Simulation summary

BaCo(SO4)2 (space group P-1); r2SCAN+U; elastic constant (C44) 28.0 GPa; elastic constant (C55) 27.3 GPa; elastic constant (C66) 32.3 GPa; elastic constant (C14) 0.2 GPa; elastic constant (C15) 10.4 GPa; elastic constant (C16) -14.6 GPa
V2RhIr3 (space group Cmmm); r2SCAN meta-GGA; elastic constant (C44) 133 GPa; elastic constant (C55) 213 GPa; elastic constant (C66) 236 GPa
KH₇C₃O₃ (space group C2/m, no. 12); r2SCAN+rVV10; elastic constant (C11) 49.0 GPa; elastic constant (C12) 43.6 GPa; elastic constant (C13) 10.7 GPa; elastic constant (C22) 65.3 GPa; elastic constant (C23) 8.8 GPa; elastic constant (C33) 28.5 GPa
C6H5NO7PbS (space group P-1); r2SCAN+rVV10; elastic constant (C11) 31.7 GPa; elastic constant (C12) 16.2 GPa; elastic constant (C13) 25.5 GPa; elastic constant (C22) 38.7 GPa; elastic constant (C23) 18.3 GPa; elastic constant (C33) 54.0 GPa
Sc₆AlSb₂ (space group P-62m, no. 189); r2SCAN meta-GGA; elastic constant (C11) 131 GPa; elastic constant (C12) 51.7 GPa; elastic constant (C13) 46.1 GPa; elastic constant (C33) 113 GPa; elastic constant (C44) 46.4 GPa
Bi₂MnInO₆ (space group P1, no. 1); r2SCAN+U; elastic constant (C44) 55.1 GPa; elastic constant (C55) 46.2 GPa; elastic constant (C66) 58.5 GPa; elastic constant (C14) -20.9 GPa; elastic constant (C15) -4.4 GPa; elastic constant (C16) 13.8 GPa
V₃Pd₇ (space group C2/m, no. 12); r2SCAN meta-GGA; elastic constant (C11) 284 GPa; elastic constant (C12) 146 GPa; elastic constant (C13) 95.0 GPa; elastic constant (C22) 233 GPa; elastic constant (C23) 141 GPa; elastic constant (C33) 298 GPa
Sr₃SiO₅ (space group P4/ncc, no. 130); r2SCAN meta-GGA; elastic constant (C11) 115 GPa; elastic constant (C12) 3.3 GPa; elastic constant (C13) 53.9 GPa; elastic constant (C33) 156 GPa; elastic constant (C44) 64.7 GPa; elastic constant (C66) 46.7 GPa
ScOF (space group P2₁/c, no. 14); r2SCAN meta-GGA; elastic constant (C11) 187 GPa; elastic constant (C12) 103 GPa; elastic constant (C13) 29.1 GPa; elastic constant (C22) 184 GPa; elastic constant (C23) 102 GPa; elastic constant (C33) 119 GPa
Cs2CO3 (space group Pnma); r2SCAN meta-GGA (remark: elastically unstable); elastic constant (C44) 15.1 GPa; elastic constant (C55) 4.4 GPa; elastic constant (C66) -7.2 GPa
Ca₂PdSn₆ (space group Amm2, no. 38); r2SCAN meta-GGA; elastic constant (C11) 75.1 GPa; elastic constant (C12) 39.5 GPa; elastic constant (C13) 27.4 GPa; elastic constant (C22) 89.5 GPa; elastic constant (C23) 29.2 GPa; elastic constant (C33) 80.8 GPa
Mg₂TaMoO₆ (space group P2₁/m, no. 11); r2SCAN+U; elastic constant (C11) 299 GPa; elastic constant (C12) 98.5 GPa; elastic constant (C13) 140 GPa; elastic constant (C22) 329 GPa; elastic constant (C23) 108 GPa; elastic constant (C33) 337 GPa
TlS2IO8 (space group C2/m); r2SCAN meta-GGA; elastic constant (C46) -5.2 GPa
ZnGa₂TeSe₃ (space group P1, no. 1); r2SCAN+rVV10; elastic constant (C45) -1.0 GPa; elastic constant (C46) 0.2 GPa; elastic constant (C56) 1.2 GPa
Ga2SeS2 (space group Cc); r2SCAN meta-GGA; elastic constant (C44) 25.5 GPa; elastic constant (C55) 22.9 GPa; elastic constant (C66) 25.6 GPa; elastic constant (C15) -4.3 GPa; elastic constant (C25) 0.5 GPa; elastic constant (C35) -6.3 GPa
CdAlCl₄ (space group P-1, no. 2); r2SCAN+rVV10; elastic constant (C45) -0.1 GPa; elastic constant (C46) 1.5 GPa; elastic constant (C56) 0.2 GPa
GaBr₃ (space group P2₁/c, no. 14); r2SCAN+rVV10; elastic constant (C11) 20.7 GPa; elastic constant (C12) 5.4 GPa; elastic constant (C13) 5.8 GPa; elastic constant (C22) 13.7 GPa; elastic constant (C23) 8.0 GPa; elastic constant (C33) 16.2 GPa
Ni₁₀Sn₅P₃ (space group P-1, no. 2); r2SCAN meta-GGA; elastic constant (C44) 61.4 GPa; elastic constant (C55) 64.8 GPa; elastic constant (C66) 57.7 GPa; elastic constant (C14) 8.1 GPa; elastic constant (C15) 4.2 GPa; elastic constant (C16) -9.4 GPa
ZrHSeI (space group R3m, no. 160); r2SCAN+rVV10; elastic constant (C11) 144 GPa; elastic constant (C12) 39.2 GPa; elastic constant (C13) 8.7 GPa; elastic constant (C33) 46.3 GPa; elastic constant (C44) 10.6 GPa; elastic constant (C14) 1.8 GPa
Hf₂NbC₂ (space group C2/c, no. 15); r2SCAN meta-GGA; elastic constant (C46) 24.5 GPa
KAuI₃ (space group P2₁/c, no. 14); r2SCAN+rVV10; elastic constant (C44) 4.5 GPa; elastic constant (C55) 5.1 GPa; elastic constant (C66) 12.0 GPa; elastic constant (C15) 0.2 GPa; elastic constant (C25) 0.0 GPa; elastic constant (C35) -0.9 GPa
Sr3Ta2O8 (space group C2/c); r2SCAN meta-GGA; elastic constant (C44) 38.1 GPa; elastic constant (C55) 50.3 GPa; elastic constant (C66) 42.9 GPa; elastic constant (C15) -21.7 GPa; elastic constant (C25) 7.7 GPa; elastic constant (C35) -11.6 GPa
TaNiRuCu (space group Pmmm, no. 47); r2SCAN meta-GGA; elastic constant (C11) 342 GPa; elastic constant (C12) 238 GPa; elastic constant (C13) 183 GPa; elastic constant (C22) 349 GPa; elastic constant (C23) 156 GPa; elastic constant (C33) 336 GPa
PdCu₅Si₂ (space group Immm, no. 71); r2SCAN meta-GGA; elastic constant (C44) 61.0 GPa; elastic constant (C55) 52.0 GPa; elastic constant (C66) 41.1 GPa